First-principles data

We ran r2SCAN+rVV10 on C₂H₆/Si(100)-(2×1) with NH₂ and H on opposite ends of each dimer and every NH₂ on the same side of the row (intact molecule, surface coverage 0.85 nm^-2) (remark: not checked against measurements) and found that its adsorption energy (negative if bound) is -0.22 eV.

We ran HSE06 on r2SCAN geometries on an O atom (bonded to 1 Ga and 2 Zn; 3.19 Å from the defect) at interstitial H (charge +1; as a hydroxyl; nearest metals Ga at 2.3 Å, Ga at 2.4 Å, Ga at 2.7 Å, Ga at 2.9 Å and Ga at 3.0 Å) in amorphous ternary oxide containing gallium and zinc in a mole ratio of 5 to 1 (remark: such values missed their lab check; a learned potential made the glass) and found that its ¹⁷O C_Q is 5.18 MHz.